Calculated properties

[DFT (r2SCAN)] Pd5CuIn4 in P4/mmm, (110) face, 9.1 Å thick: calculated band gap = 0.00 eV
[PBEsol+D3(BJ)] Rb5CuO2Te in P4/mmm: volume = 30.4 Å³/atom
[DFT (r2SCAN)] Mg3VO4 in P2/c, neutral O vacancy (next to 4 Mg and 2 V), 32-atom cell: net spin moment of the cell = 0.000 μB, largest spin moment on one atom = 2.301 μB
[TM] TaSeTe in P3m1, sheet, 1 layer (remark: doubtful): work function = 4.67 eV
[DFT (PBEsol)] CdHgS2 in I-42d, (110) face, 6.2 Å thick: electron affinity = 4.41 eV
[DFT (PBEsol)] Ag2ZnSnS4 in I-42m, Mn substituting for Sn, 1 in 4: net spin moment of the cell = 3.003 μB, largest spin moment on one atom = 3.063 μB
[r²SCAN+rVV10] Cd2SnGeAs4 in I-4, (100) face, 15.1 Å thick: electron affinity = 4.10 eV
[hybrid DFT (HSE06)] Y2PdAg in P4/mmm, neutral C in an interstitial position, 32-atom cell, μi = μi(pure element) (remark: doubtful: it includes the strain energy of another functional's geometry): formation energy = 0.35 eV
[DFT (r2SCAN)] ZrCd3 in Pm-3m: density of states within about 0.2 eV of the Fermi level = 0.778 states/eV per atom, mean Fermi velocity = 4.116 10⁵ m/s
[PBEsol+SOC] Mg2STe in R3m, (11-20) face, 10.6 Å thick (remark: doubtful: it includes the strain energy of another functional's geometry): surface energy = 0.36 J/m2
[DFT (r2SCAN)] Sc2FeIn in P4/mmm, (110) face, 6.7 Å thick: work function = 3.96 eV
[DFT (r2SCAN)] Ba2Al3 in P-1, neutral Al vacancy (site 2 of 2), 30-atom cell: mean outward shift of the defect site's first shell of neighbours = -0.023 Å, largest shift of a host atom = 0.291 Å
[DFT (r2SCAN)] CaTaAs2 in R-3m, Sr substituting for Ca, 1 in 7: substitution energy = 0.24 eV
[HISS] Ba2Ag3In6 in P31m: density of states within about 0.4 eV of the Fermi level = 0.405 states/eV per atom
[HISS] Sr2AsI in R-3m, (11-20) surface, 13.7 Å film: electron affinity = 2.10 eV
[r²SCAN+rVV10] In2Ge2O7 in Fd-3m, Ni substituting for In, 1 in 8: net spin moment of the cell = 3 μB, largest spin moment on one atom = 1.912 μB